Relaxed structures from a DFT study of interstitial B in InAl3P4 (P-43m)

They can include metastable forms and reference structures, such as a clean host or a free molecule. Learned potentials proposed many of the starting structures, and made any amorphous part.

A periodic cell (Al18BIn6P24, charge +1), relaxed in r2SCAN with forces of up to 0.13 eV/Å left:
49
Lattice="-5.5794 -5.5794 5.5794 -5.5794 5.5794 5.5794 -5.5794 0 -11.1589" pbc="T T T"
Al -8.358 0.012 -8.301
P -9.697 -1.459 -7.03
P -7.029 1.491 -6.967
Al -8.377 -2.792 -5.583
Al -8.419 2.828 -5.558
In -5.601 0.027 -5.469
P -9.763 -4.112 -4.159
P -7.061 -1.461 -4.08
P -9.74 1.479 -4.114
Al -11.177 -2.784 -2.782
Al -8.42 0.012 -2.792
Al -11.183 2.822 -2.768
Al -2.856 -0.073 -2.731
Al -5.686 2.752 -2.744
P -9.711 -1.46 -1.469
P -12.622 1.457 -1.453
P -4.152 -1.517 -1.443
P -7.108 1.454 -1.438
P -9.736 4.189 -1.421
Al -8.271 -2.728 -0.073
In -5.505 0.089 -0.075
In -11.164 -0.016 -0.007
In -0.113 0.017 -0.007
Al -8.417 2.814 -0.004
P -6.961 -1.392 1.373
P -9.717 1.462 1.424
P -9.549 -3.95 1.541
P -12.635 -1.444 1.464
P -1.513 -1.446 1.467
P -4.133 1.446 1.529
P -7.059 4.106 1.466
Al -5.513 -2.73 2.679
Al -8.283 0.069 2.691
Al -13.996 0.011 2.766
Al -11.166 2.751 2.78
Al -5.588 2.807 2.818
B -9.034 -3.444 3.442
P -7.119 -3.96 3.959
P -9.542 -1.536 3.95
P -12.59 1.395 4.092
P -7.015 1.461 4.124
In -11.162 -0.105 5.551
In -5.588 -0.011 5.582
Al -8.369 2.758 5.57
Al -8.429 -2.845 5.66
P -7.055 -1.463 7.033
P -9.695 1.397 6.972
Al -8.373 0.007 8.368
P -9.75 -1.397 9.708

A periodic cell (Al18BIn6P24, charge -1), relaxed in r2SCAN with forces of up to 0.12 eV/Å left:
49
Lattice="-5.5794 -5.5794 5.5794 -5.5794 5.5794 5.5794 -5.5794 0 -11.1589" pbc="T T T"
P -7.177 1.43 -7.164
P -9.773 -1.493 -6.92
Al -8.294 2.978 -5.819
In -5.572 0.091 -5.717
Al -8.305 -2.773 -5.578
In -11.23 -0.078 -5.381
P -6.97 -1.377 -4.189
P -9.677 1.537 -4.192
P -9.623 -4.141 -4.12
Al -8.221 0.186 -2.893
Al -2.829 0.019 -2.791
Al -11.154 2.789 -2.819
Al -10.561 -2.626 -2.603
B -12.476 -2.262 -2.115
P -6.991 -4.121 -1.467
P -4.148 -1.455 -1.472
P -12.633 1.472 -1.501
P -6.956 1.557 -1.455
P -9.692 4.129 -1.491
P -9.229 -1.252 -1.351
In -11.314 -0.304 -0.31
In -5.62 -0.008 -0.015
Al -8.421 2.771 0.004
Al -8.198 -2.782 0.076
In -0.138 0.071 0.108
P -9.796 1.377 1.344
P -9.69 -4.083 1.404
P -12.617 -1.487 1.464
P -1.543 -1.468 1.498
P -4.225 1.45 1.499
P -7.098 4.118 1.468
P -6.997 -1.413 1.554
Al -11.126 2.782 2.713
Al -11.107 -2.731 2.771
Al -2.941 -0.065 2.815
Al -13.888 -0.022 2.792
Al -8.422 0.064 2.774
Al -5.623 -2.78 2.885
Al -5.681 2.786 2.853
P -9.702 -1.412 4.125
P -7.136 -4.086 4.174
P -7.079 1.406 4.213
P -4.334 4.222 4.163
Al -8.481 -2.776 5.635
In -11.178 -0.019 5.607
Al -8.426 2.787 5.596
P -9.801 1.508 7.059
P -7.262 -1.529 7.232
Al -8.517 0.033 8.432

A periodic cell (Al18BIn6P24, atomic moments summing to 0.5 μB), relaxed in r2SCAN with forces of up to 0.23 eV/Å left:
49
Lattice="-5.5794 -5.5794 5.5794 -5.5794 5.5794 5.5794 -5.5794 0 -11.1589" pbc="T T T"
Al -8.357 0.003 -8.31
P -9.703 -1.455 -7.024
P -7.034 1.473 -6.978
Al -8.385 -2.787 -5.57
Al -8.413 2.821 -5.565
In -5.564 0.045 -5.479
P -9.762 -4.116 -4.144
P -7.052 -1.455 -4.097
P -9.739 1.471 -4.117
Al -11.184 -2.784 -2.775
Al -2.824 -0.077 -2.761
Al -8.416 0.001 -2.798
Al -11.184 2.821 -2.776
Al -5.672 2.764 -2.757
P -7.032 -4.156 -1.472
P -9.718 -1.46 -1.466
P -4.137 -1.521 -1.457
P -7.105 1.45 -1.456
P -12.628 1.464 -1.445
P -9.734 4.169 -1.432
In -5.486 0.099 -0.094
Al -8.295 -2.735 -0.045
In -11.17 -0.012 -0.005
In -0.1 0.039 -0.033
Al -8.402 2.801 -0.01
P -6.96 -1.382 1.374
P -9.717 1.463 1.427
P -7.031 4.095 1.437
P -9.565 -3.973 1.549
P -12.652 -1.432 1.456
P -1.497 -1.442 1.456
P -4.121 1.449 1.525
Al -5.54 -2.738 2.707
Al -8.307 0.053 2.713
Al -13.997 0.015 2.774
Al -11.174 2.755 2.783
Al -5.584 2.797 2.805
B -9.05 -3.469 3.459
P -7.127 -3.982 3.982
P -9.567 -1.541 3.973
P -7.021 1.462 4.123
In -11.137 -0.077 5.526
Al -8.42 -2.826 5.648
In -5.597 -0.012 5.586
Al -8.374 2.758 5.578
P -9.708 1.419 6.999
P -7.056 -1.448 7.057
Al -8.382 0.013 8.381
P -9.743 -1.413 9.712

A periodic cell (Al18BIn6P24, atomic moments summing to 0.5 μB), relaxed in r2SCAN with forces of up to 0.24 eV/Å left:
49
Lattice="-5.5794 -5.5794 5.5794 -5.5794 5.5794 5.5794 -5.5794 0 -11.1589" pbc="T T T"
P -7.188 1.507 -7.115
Al -8.378 -2.756 -5.558
In -5.625 0.113 -5.56
Al -8.312 2.889 -5.24
P -9.726 -4.036 -4.066
P -7.05 -1.397 -4.124
P -9.741 1.455 -4.081
Al -5.579 -2.76 -2.809
Al -13.802 -0.057 -2.795
Al -8.377 0.014 -2.754
Al -2.778 0.003 -2.806
Al -11.187 2.831 -2.759
Al -11.278 -2.605 -2.734
B -13.272 -2.137 -1.618
P -4.114 -1.444 -1.477
P -7.006 -4.056 -1.402
P -9.688 -1.437 -1.422
P -12.627 1.492 -1.433
P -7.065 1.489 -1.438
P -9.76 4.208 -1.441
Al -8.349 -2.743 0.037
In -16.605 0.004 0.005
In -11.239 -0.049 -0.025
In -5.593 -0.002 -0.039
Al -8.426 2.825 0.003
P -9.743 1.461 1.432
P -4.114 1.459 1.377
P -7.042 4.157 1.404
P -9.705 -4.071 1.482
P -7.006 -1.432 1.474
P -12.572 -1.337 1.679
Al -2.816 -0.036 2.69
Al -5.606 2.773 2.686
Al -5.541 -2.805 2.761
Al -8.379 0.028 2.756
Al -11.132 -2.764 2.879
Al -13.979 0.121 2.882
P -4.039 4.005 4.01
P -6.962 -4.173 4.094
P -4.095 -1.462 4.08
P -9.653 -1.437 4.132
P -7.042 1.495 4.056
In -5.531 0.067 5.445
Al -8.307 -2.803 5.521
In -11.108 0.031 5.579
Al -8.355 2.795 5.552
P -6.98 -1.397 6.861
P -9.632 1.448 7.044
P -6.989 4.128 6.973

A periodic cell (Al18BIn6P24, atomic moments summing to 0.5 μB), relaxed in r2SCAN with forces of up to 0.15 eV/Å left:
49
Lattice="-5.5794 -5.5794 5.5794 -5.5794 5.5794 5.5794 -5.5794 0 -11.1589" pbc="T T T"
Al -8.378 -0.03 -8.342
P -7.01 1.447 -7.046
P -9.703 4.123 -7.033
Al -8.338 -2.746 -5.601
In -5.456 0.072 -5.602
Al -8.363 2.768 -5.608
In -11.128 5.555 -5.519
P -6.967 -1.375 -4.167
P -9.671 -4.094 -4.139
P -9.706 1.46 -4.141
P -12.602 4.115 -4.088
Al -11.172 -2.79 -2.827
Al -13.945 0.016 -2.767
Al -8.337 0.039 -2.832
Al -2.672 0.092 -2.78
Al -11.142 2.786 -2.773
P -9.707 -1.423 -1.53
P -4.084 -1.445 -1.475
P -9.643 4.132 -1.469
P -7.011 1.428 -1.433
P -12.587 1.451 -1.434
Al -8.286 -2.849 -0.347
In -5.596 -0.101 0.016
In -11.135 -0.009 0.013
Al -8.33 2.78 -0.004
P -12.604 -1.493 1.415
P -9.673 1.461 1.43
P -4.178 1.404 1.495
P -7.045 4.113 1.478
P -9.616 -3.958 1.553
B -7.685 -3.432 1.591
P -7.184 -1.495 1.571
Al -13.937 -0.032 2.687
Al -11.084 2.844 2.706
Al -5.675 -2.906 2.795
Al -5.599 2.778 2.812
Al -11.175 -2.718 2.873
Al -8.451 0.042 2.892
P -12.525 1.408 3.891
P -4.155 -1.486 4.112
P -9.773 -1.397 4.239
P -7.041 1.464 4.166
P -7.044 -4.121 4.292
Al -8.441 -2.781 5.645
In -5.582 -0.029 5.579
Al -8.363 2.807 5.598
In -11.289 0.159 5.695
P -7.061 -1.444 7.056
P -9.678 1.485 7.067

A periodic cell (Al18BIn6P24, charge +1), relaxed in r2SCAN with forces of up to 0.11 eV/Å left:
49
Lattice="-5.5794 -5.5794 5.5794 -5.5794 5.5794 5.5794 -5.5794 0 -11.1589" pbc="T T T"
Al -8.263 -0.008 -8.336
P -9.658 -1.4 -7.014
P -6.955 1.446 -6.956
Al -8.371 -2.796 -5.588
Al -8.371 2.78 -5.563
In -11.142 -0.005 -5.542
In -5.458 0.022 -5.456
P -9.775 -4.143 -4.197
P -7.005 -1.486 -4.128
P -12.61 -1.417 -4.065
P -9.691 1.459 -4.106
Al -11.158 -2.809 -2.796
Al -8.344 -0.018 -2.84
Al -11.16 2.787 -2.784
Al -13.978 -0.017 -2.733
P -9.715 -1.422 -1.512
P -6.975 1.417 -1.55
P -12.629 1.459 -1.46
P -7.165 -4.169 -1.427
P -9.707 4.103 -1.425
P -4.287 -1.787 -1.291
In -0.121 0.023 -0.13
Al -8.378 2.643 -0.104
Al -8.337 -2.634 -0.048
In -11.177 -0.011 -0.038
In -5.499 0.062 -0.044
P -6.865 3.798 1.293
P -12.66 -1.399 1.435
P -6.997 -1.349 1.419
P -9.725 1.427 1.432
P -3.993 1.414 1.441
P -9.635 -3.869 1.536
B -8.376 -4.522 2.788
Al -11.209 -2.624 2.826
Al -5.533 -2.631 2.761
Al -14.049 -0.011 2.763
Al -8.365 0.035 2.786
Al -11.267 2.637 2.779
Al -5.471 2.641 2.807
Al -8.368 4.626 2.787
P -7.121 -3.872 4.048
P -4.149 4.091 4.136
P -9.73 -1.347 4.154
P -7.017 1.428 4.151
Al -8.406 -2.634 5.634
In -11.226 0.054 5.615
Al -8.359 2.645 5.695
P -7.022 4.108 7.009
P -9.769 1.414 7.131

A periodic cell (Al18BIn6P24, charge +3), relaxed in HSE06 with forces of up to 0.14 eV/Å left:
49
Lattice="-5.5794 -5.5794 5.5794 -5.5794 5.5794 5.5794 -5.5794 0 -11.1589" pbc="T T T"
P -7.026 -1.431 -9.673
P -7.096 1.414 -7.001
Al -8.358 -2.801 -5.704
In -5.526 0.044 -5.628
Al -8.406 2.787 -5.582
P -9.733 1.457 -4.151
P -4.151 1.415 -4.061
P -9.579 -4.007 -3.995
P -7.147 -1.574 -4.007
Al -11.3 -2.803 -2.78
B -8.362 -2.799 -2.79
Al -8.372 0.126 -2.789
Al -11.159 2.783 -2.817
Al -5.586 2.784 -2.763
Al -2.768 0 -2.748
P -7.166 -4.006 -1.583
P -9.594 -1.579 -1.574
P -15.267 -1.43 -1.456
P -12.595 1.417 -1.516
P -4.098 -1.45 -1.436
P -7.01 1.457 -1.427
P -9.726 4.067 -1.429
In -11.208 0.042 0.039
In -5.567 -0.012 0.013
Al -8.336 2.786 0.005
Al -8.387 -2.801 0.129
P -12.592 -1.509 1.425
P -9.649 1.416 1.422
P -7.029 -1.447 1.469
P -4.143 1.471 1.458
P -7.054 4.155 1.452
Al -5.583 -2.777 2.789
Al -13.951 -0.128 2.788
Al -8.335 0.006 2.808
Al -2.829 0.005 2.77
Al -11.024 2.778 2.781
Al -5.582 2.806 2.788
P -7.034 -4.076 4.141
P -4.133 -1.45 4.108
P -9.712 -1.436 4.093
P -7.021 1.471 4.121
In -5.656 5.525 5.508
Al -8.406 -2.781 5.588
In -11.077 -0.055 5.647
In -5.592 -0.012 5.562
Al -8.334 2.801 5.572
P -7.063 -1.448 7.014
P -9.706 1.506 7.018
Al -8.395 0 8.328

A periodic cell (Al18BIn6P24, charge +2, net moment 1 μB), relaxed in HSE06:
49
Lattice="-5.5794 -5.5794 5.5794 -5.5794 5.5794 5.5794 -5.5794 0 -11.1589" pbc="T T T"
Al -8.366 0.008 -8.313
P -7.035 1.493 -6.981
Al -8.377 -2.787 -5.586
In -11.151 0.008 -5.58
Al -8.423 2.821 -5.569
In -5.664 -0.04 -5.539
P -9.762 -4.096 -4.157
P -7.071 -1.471 -4.069
P -12.595 -1.42 -4.09
P -9.732 1.483 -4.114
Al -11.167 -2.781 -2.767
Al -2.811 -0.135 -2.782
Al -13.951 0.023 -2.775
Al -8.417 0.014 -2.792
Al -11.176 2.817 -2.773
Al -5.752 2.796 -2.794
P -7.023 -4.171 -1.486
P -9.704 -1.459 -1.453
P -12.621 1.473 -1.454
P -4.148 -1.496 -1.447
P -7.085 1.446 -1.444
P -9.723 4.179 -1.425
Al -8.286 -2.733 -0.054
In -11.162 0.005 -0.023
In -5.524 0.064 -0.05
Al -8.418 2.786 -0.012
In -0.051 -0.043 0.051
P -12.659 -1.409 1.428
P -6.972 -1.403 1.386
P -9.718 1.448 1.438
P -7.036 4.069 1.437
P -1.519 -1.459 1.475
P -4.125 1.447 1.508
P -9.593 -3.995 1.558
Al -5.53 -2.734 2.7
Al -8.294 0.049 2.707
Al -14.002 0.023 2.765
Al -11.16 2.761 2.779
Al -5.585 2.783 2.816
B -8.911 -3.329 3.306
P -7.152 -3.994 4
P -9.577 -1.566 3.991
P -4.129 -1.46 4.13
P -7.029 1.452 4.129
In -11.2 -0.042 5.588
Al -8.373 2.767 5.567
Al -8.372 -2.783 5.736
P -9.699 1.409 6.988
P -9.75 -1.407 9.694

A periodic cell (Al18BIn6P24, charge +1), relaxed in HSE06:
49
Lattice="-5.5794 -5.5794 5.5794 -5.5794 5.5794 5.5794 -5.5794 0 -11.1589" pbc="T T T"
P -7.064 -1.426 -9.651
P -9.772 -1.545 -6.948
P -7.341 1.294 -6.869
In -5.484 0.045 -5.656
Al -8.231 -2.759 -5.596
In -11.189 -0.026 -5.541
Al -8.532 2.802 -5.496
In -11.181 -5.454 -5.425
P -6.91 -1.414 -4.178
P -9.475 -4.068 -4.03
P -9.768 1.41 -4.049
Al -8.214 0.051 -2.854
Al -12.115 -2.777 -2.792
B -10.106 -2.788 -2.786
Al -2.784 -0.011 -2.787
Al -11.184 2.799 -2.764
P -9.422 -1.537 -1.542
P -4.111 -1.468 -1.472
P -12.593 1.41 -1.464
P -6.976 1.486 -1.469
P -9.655 4.138 -1.514
In -11.079 -0.12 -0.139
Al -8.196 -2.839 0.032
In -5.577 -0.022 -0.027
Al -8.353 2.794 -0.027
P -9.644 -4.113 1.415
P -12.575 -1.501 1.361
P -9.695 1.404 1.361
P -7.04 4.129 1.449
P -7.011 -1.416 1.485
P -4.196 1.45 1.483
Al -11.137 -2.797 2.717
Al -11.098 2.765 2.738
Al -5.656 -2.79 2.842
Al -13.77 -0.054 2.801
Al -2.96 -0.095 2.81
Al -8.374 0.025 2.776
Al -5.634 2.811 2.836
P -9.753 -1.437 4.044
P -12.499 1.428 4.12
P -7.084 -4.128 4.18
P -7.056 1.448 4.164
P -4.222 4.195 4.211
Al -8.539 -2.81 5.509
In -11.116 -0.034 5.602
Al -8.375 2.812 5.601
P -7.401 -1.281 6.899
P -9.788 1.532 7.044
Al -8.541 0.109 8.423

A periodic cell (Al18BIn6P24, net moment 1 μB), relaxed in HSE06 with forces of up to 0.18 eV/Å left:
49
Lattice="-5.5794 -5.5794 5.5794 -5.5794 5.5794 5.5794 -5.5794 0 -11.1589" pbc="T T T"
Al -8.275 0.015 -8.324
P -9.66 -1.381 -7.006
P -6.976 1.48 -6.953
Al -8.377 -2.76 -5.568
Al -8.4 2.821 -5.568
In -11.153 0.006 -5.535
In -5.469 0.09 -5.435
P -9.824 -4.101 -4.206
P -7.001 -1.456 -4.116
P -12.635 -1.386 -4.055
P -9.712 1.496 -4.111
Al -8.364 0.014 -2.85
Al -11.183 -2.761 -2.785
Al -11.175 2.825 -2.778
Al -2.809 -0.842 -2.748
Al -13.989 0.003 -2.707
P -9.724 -1.382 -1.516
P -6.999 1.433 -1.545
P -12.644 1.497 -1.45
P -7.199 -4.159 -1.432
P -9.736 4.139 -1.405
P -4.284 -1.82 -1.284
In -5.478 0.067 -0.081
Al -8.387 2.666 -0.088
Al -8.363 -2.621 -0.043
In -11.199 0.01 -0.029
P -6.904 3.812 1.336
P -12.705 -1.365 1.444
P -1.461 -1.447 1.43
P -6.997 -1.326 1.407
P -9.732 1.433 1.439
P -4.005 1.42 1.445
P -9.668 -3.794 1.511
B -8.476 -4.445 2.827
Al -11.23 -2.619 2.807
Al -5.558 -2.624 2.782
Al -14.099 0.023 2.755
Al -8.383 0.019 2.799
Al -11.278 2.635 2.791
Al -5.494 2.641 2.803
P -7.146 -3.823 4.042
P -4.191 4.118 4.139
P -9.774 -1.336 4.177
P -7.034 1.433 4.158
In -5.75 -5.507 5.432
Al -8.409 -2.636 5.628
In -11.274 0.072 5.649
Al -8.376 2.636 5.713
P -9.781 1.421 7.16

A periodic cell (Al18BIn6P24, charge -1), relaxed in HSE06 with forces of up to 0.11 eV/Å left:
49
Lattice="-5.5794 -5.5794 5.5794 -5.5794 5.5794 5.5794 -5.5794 0 -11.1589" pbc="T T T"
P -7.021 -1.411 -9.563
Al -8.396 -0.022 -8.246
P -7.043 1.459 -6.989
Al -8.378 -2.837 -5.565
In -5.612 -0.078 -5.615
Al -8.425 2.692 -5.487
In -11.136 5.48 -5.548
P -9.891 1.29 -4.287
P -9.691 -4.174 -4.12
P -7.121 -1.421 -4.121
P -4.143 1.327 -4.142
Al -8.512 0.054 -2.853
Al -11.142 -2.837 -2.784
Al -5.66 -2.686 -2.776
Al -2.769 -0.058 -2.774
Al -13.815 -0.026 -2.791
Al -5.593 2.632 -2.778
Al -11.086 2.697 -2.845
P -9.697 4.133 -1.522
P -9.678 -1.511 -1.442
P -15.145 -1.414 -1.422
P -4.196 -1.419 -1.379
P -12.542 1.437 -1.421
P -7.106 1.379 -1.425
Al -8.344 2.877 -0.07
Al -8.38 -2.937 -0.019
In -11.13 -0.074 0.035
In -5.762 -0.098 0.142
P -9.819 1.682 1.351
P -6.95 4.159 1.382
P -12.584 -1.537 1.488
P -7.084 -1.778 1.563
P -4.221 1.324 1.564
Al -5.488 -3.012 2.761
Al -13.907 -0.028 2.757
Al -5.45 2.944 2.784
Al -8.306 0.822 2.867
B -7.949 -1.13 3.183
P -9.572 -1.768 4.071
P -4.13 -1.577 4.107
P -12.554 1.395 4.091
P -7.006 -4.238 4.163
P -6.864 1.911 4.308
In -6.318 -0.54 4.839
In -10.986 -0.099 5.414
Al -8.404 -3.013 5.689
Al -8.389 2.945 5.715
P -7.049 -1.575 7.035
P -9.589 1.324 6.966

A periodic cell (Al18BIn6P24, charge -2, net moment 1 μB), relaxed in HSE06:
49
Lattice="-5.5794 -5.5794 5.5794 -5.5794 5.5794 5.5794 -5.5794 0 -11.1589" pbc="T T T"
P -7.095 -1.471 -9.633
P -9.799 -1.595 -6.909
P -7.549 1.294 -6.868
In -5.106 0.765 -6.357
Al -8.172 -2.713 -5.503
In -11.204 -0.035 -5.508
Al -8.594 2.827 -5.503
In -11.272 -5.253 -5.208
P -6.748 -1.261 -4.335
P -9.344 -4.045 -3.977
P -9.774 1.41 -4.026
Al -12.037 -3.129 -3.005
Al -5.623 -2.76 -2.905
Al -8.193 -0.047 -2.92
Al -5.552 2.743 -2.866
Al -2.817 -0.042 -2.804
Al -11.2 2.768 -2.736
B -10.081 -3.17 -2.406
P -9.411 -1.561 -1.566
P -4.15 -1.49 -1.466
P -7.025 1.475 -1.497
P -9.659 4.129 -1.528
P -12.612 1.408 -1.422
In -11.039 -0.156 -0.19
Al -8.22 -2.781 0.034
In -5.597 0.018 -0.03
Al -8.395 2.789 -0.033
P -12.523 -1.559 1.316
P -9.631 -4.114 1.428
P -9.728 1.403 1.379
P -7.044 4.106 1.445
P -6.985 -1.401 1.516
P -4.207 1.461 1.496
Al -13.737 -0.112 2.739
Al -3.011 -0.134 2.826
Al -8.393 0.022 2.785
Al -5.672 -2.812 2.876
Al -5.618 2.838 2.874
P -9.753 -1.458 4.073
P -12.524 1.433 4.114
P -7.129 -4.15 4.161
P -7.066 1.448 4.167
P -4.335 4.281 4.307
Al -8.484 -2.794 5.569
In -11.129 -0.011 5.595
Al -8.398 2.792 5.615
P -7.349 -1.308 6.987
P -9.789 1.509 7.086
Al -8.543 0.065 8.481

A periodic cell (Al18BIn6P24, charge -3), relaxed in HSE06:
49
Lattice="-5.5794 -5.5794 5.5794 -5.5794 5.5794 5.5794 -5.5794 0 -11.1589" pbc="T T T"
P -7.036 -1.423 -9.568
Al -8.405 -0.04 -8.23
P -7.034 1.447 -6.985
Al -8.383 -2.809 -5.556
In -5.602 -0.113 -5.626
Al -8.403 2.697 -5.476
In -11.121 5.438 -5.548
P -9.873 1.301 -4.271
P -9.702 -4.17 -4.134
P -7.107 -1.427 -4.103
P -4.152 1.294 -4.146
Al -11.152 -2.827 -2.789
Al -5.624 -2.755 -2.761
Al -2.731 -0.118 -2.816
Al -13.809 -0.039 -2.761
Al -8.511 0.044 -2.843
Al -5.598 2.564 -2.76
Al -11.093 2.706 -2.845
P -7.066 -4.158 -1.491
P -9.683 4.116 -1.539
P -15.134 -1.451 -1.425
P -9.713 -1.494 -1.432
P -4.189 -1.429 -1.374
P -12.546 1.449 -1.404
P -7.126 1.361 -1.404
Al -8.411 -2.933 -0.006
Al -8.271 2.939 -0.034
In -11.107 -0.016 0.074
In -5.763 -0.107 0.158
P -9.764 1.738 1.304
P -6.835 4.303 1.263
P -12.56 -1.53 1.503
P -7.093 -1.784 1.569
P -4.237 1.308 1.604
Al -5.51 2.986 2.728
Al -5.511 -3.02 2.794
Al -13.924 -0.022 2.754
B -8.035 -1.127 3.142
Al -8.654 0.85 3.167
P -9.548 -1.952 4.077
P -4.16 -1.555 4.142
P -6.995 -4.29 4.175
P -6.849 1.92 4.273
In -6.407 -0.536 4.775
In -10.592 0.227 5.025
Al -8.397 -3.098 5.715
Al -8.396 2.864 5.698
P -7.055 -1.579 7.024
P -9.587 1.332 7.075

A periodic cell (Al18BIn6P24, charge +3), relaxed in DD-RSH-CAM with forces of up to 0.10 eV/Å left:
49
Lattice="-5.5794 -5.5794 5.5794 -5.5794 5.5794 5.5794 -5.5794 0 -11.1589" pbc="T T T"
P -7.028 -1.432 -9.671
P -7.099 1.416 -7.002
Al -8.358 -2.802 -5.706
In -5.53 0.041 -5.624
Al -8.406 2.787 -5.582
P -9.732 1.459 -4.15
P -9.576 -4.005 -3.993
P -7.149 -1.577 -4.006
Al -11.301 -2.803 -2.78
B -8.362 -2.8 -2.791
Al -8.372 0.126 -2.789
Al -11.16 2.783 -2.817
Al -5.586 2.784 -2.763
Al -2.767 0.001 -2.748
P -7.169 -4.004 -1.586
P -9.593 -1.58 -1.575
P -15.265 -1.431 -1.458
P -12.596 1.418 -1.518
P -4.095 -1.452 -1.439
P -7.012 1.459 -1.429
P -9.725 4.064 -1.429
In -11.205 0.039 0.035
In -5.567 -0.012 0.013
Al -8.336 2.787 0.005
Al -8.388 -2.801 0.129
P -12.593 -1.511 1.426
P -9.646 1.417 1.423
P -9.729 -4.163 1.521
P -7.031 -1.448 1.472
P -4.141 1.473 1.46
P -7.056 4.154 1.453
Al -5.583 -2.778 2.789
Al -13.951 -0.13 2.788
Al -8.335 0.006 2.808
Al -2.829 0.005 2.77
Al -11.022 2.777 2.78
Al -5.583 2.807 2.788
P -7.037 -4.073 4.14
P -4.131 -1.452 4.105
P -9.71 -1.437 4.09
P -7.023 1.473 4.119
In -5.652 5.53 5.512
Al -8.407 -2.78 5.588
In -11.081 -0.051 5.643
In -5.592 -0.012 5.562
Al -8.333 2.801 5.573
P -7.066 -1.45 7.017
P -9.704 1.508 7.02
Al -8.395 0 8.328

A periodic cell (Al18BIn6P24, charge +2, net moment 1 μB), relaxed in DD-RSH-CAM:
49
Lattice="-5.5794 -5.5794 5.5794 -5.5794 5.5794 5.5794 -5.5794 0 -11.1589" pbc="T T T"
Al -8.365 0.008 -8.311
P -7.037 1.495 -6.981
Al -8.377 -2.787 -5.586
In -11.15 0.007 -5.58
Al -8.423 2.822 -5.569
In -5.662 -0.038 -5.536
P -9.761 -4.094 -4.156
P -7.073 -1.473 -4.067
P -12.598 -1.422 -4.088
P -9.73 1.486 -4.113
Al -11.167 -2.781 -2.767
Al -2.811 -0.137 -2.781
Al -13.951 0.023 -2.775
Al -8.418 0.014 -2.792
Al -11.176 2.818 -2.773
Al -5.752 2.795 -2.793
P -7.025 -4.17 -1.488
P -9.702 -1.462 -1.456
P -12.623 1.475 -1.456
P -4.147 -1.501 -1.449
P -7.089 1.447 -1.445
P -9.721 4.178 -1.427
Al -8.285 -2.733 -0.055
In -5.522 0.066 -0.051
In -11.162 0.004 -0.023
In -0.055 -0.041 0.049
Al -8.419 2.787 -0.013
P -12.661 -1.411 1.431
P -6.973 -1.404 1.388
P -9.716 1.45 1.439
P -7.038 4.066 1.438
P -1.521 -1.461 1.478
P -4.123 1.449 1.513
P -9.59 -3.993 1.56
Al -5.529 -2.734 2.698
Al -8.295 0.049 2.707
Al -14.003 0.024 2.764
Al -11.161 2.76 2.779
Al -5.584 2.784 2.817
B -8.91 -3.329 3.305
P -7.154 -3.992 3.996
P -9.576 -1.567 3.989
P -4.127 -1.463 4.127
P -7.03 1.453 4.127
In -11.199 -0.044 5.587
Al -8.372 2.767 5.567
Al -8.373 -2.784 5.736
P -9.696 1.411 6.989
P -9.748 -1.407 9.692

A periodic cell (Al18BIn6P24, charge +1), relaxed in DD-RSH-CAM:
49
Lattice="-5.5794 -5.5794 5.5794 -5.5794 5.5794 5.5794 -5.5794 0 -11.1589" pbc="T T T"
P -7.066 -1.432 -9.649
P -9.771 -1.546 -6.949
P -7.344 1.297 -6.875
In -5.486 0.048 -5.654
Al -8.231 -2.76 -5.597
In -11.19 -0.023 -5.539
Al -8.532 2.801 -5.497
In -11.183 -5.451 -5.423
P -6.913 -1.419 -4.176
P -9.47 -4.065 -4.026
P -9.764 1.414 -4.045
Al -8.214 0.049 -2.855
Al -12.114 -2.777 -2.792
B -10.106 -2.788 -2.786
Al -2.784 -0.013 -2.787
Al -11.183 2.8 -2.764
P -9.421 -1.538 -1.543
P -4.111 -1.469 -1.473
P -12.596 1.413 -1.469
P -6.979 1.489 -1.474
P -9.654 4.136 -1.515
In -11.081 -0.118 -0.137
Al -8.196 -2.839 0.031
In -5.579 -0.02 -0.025
Al -8.353 2.793 -0.028
P -9.64 -4.109 1.419
P -12.577 -1.506 1.363
P -9.69 1.408 1.365
P -7.013 -1.421 1.487
P -4.192 1.453 1.487
P -7.042 4.123 1.452
Al -11.136 -2.797 2.717
Al -11.097 2.765 2.737
Al -5.655 -2.79 2.842
Al -13.77 -0.056 2.8
Al -2.96 -0.098 2.81
Al -8.374 0.023 2.775
Al -5.633 2.811 2.836
P -9.752 -1.438 4.043
P -12.502 1.431 4.114
P -7.086 -4.125 4.174
P -7.059 1.451 4.159
P -4.221 4.194 4.21
Al -8.538 -2.811 5.507
In -11.117 -0.031 5.604
Al -8.375 2.811 5.6
P -7.403 -1.286 6.901
P -9.784 1.536 7.048
Al -8.541 0.107 8.423

A periodic cell (Al18BIn6P24, net moment 1 μB), relaxed in DD-RSH-CAM with forces of up to 0.18 eV/Å left:
49
Lattice="-5.5794 -5.5794 5.5794 -5.5794 5.5794 5.5794 -5.5794 0 -11.1589" pbc="T T T"
Al -8.272 0.015 -8.322
P -9.657 -1.382 -7.008
P -6.975 1.482 -6.952
Al -8.377 -2.76 -5.568
Al -8.4 2.821 -5.568
In -11.153 0.005 -5.535
In -5.467 0.088 -5.433
P -9.825 -4.1 -4.207
P -7.002 -1.458 -4.114
P -12.638 -1.388 -4.052
P -9.711 1.498 -4.11
Al -8.364 0.014 -2.852
Al -11.183 -2.761 -2.785
Al -11.176 2.825 -2.778
Al -2.809 -0.846 -2.747
Al -13.989 0.003 -2.704
P -9.721 -1.384 -1.52
P -7.002 1.435 -1.548
P -12.646 1.499 -1.451
P -7.204 -4.158 -1.435
P -9.734 4.136 -1.407
P -4.284 -1.826 -1.284
In -5.475 0.07 -0.084
Al -8.388 2.665 -0.089
Al -8.362 -2.619 -0.044
In -11.199 0.009 -0.03
P -6.904 3.808 1.336
P -12.708 -1.366 1.446
P -1.462 -1.448 1.432
P -6.997 -1.325 1.408
P -9.731 1.435 1.44
P -4 1.421 1.448
P -9.666 -3.79 1.514
B -8.477 -4.447 2.826
Al -11.231 -2.617 2.807
Al -5.558 -2.622 2.782
Al -14.102 0.023 2.754
Al -8.383 0.02 2.799
Al -11.279 2.633 2.791
Al -5.493 2.639 2.803
P -7.149 -3.82 4.038
P -4.189 4.115 4.138
P -9.773 -1.337 4.175
P -7.036 1.435 4.156
In -5.751 -5.508 5.428
Al -8.409 -2.635 5.629
In -11.275 0.076 5.65
Al -8.375 2.635 5.714
P -9.778 1.423 7.164
